Calculated properties

Within DFT-HSE06, weberite-type Ag₂Te₂O₇ (remark: doubtful) is found to have a computed smallest direct gap of 0.610 eV.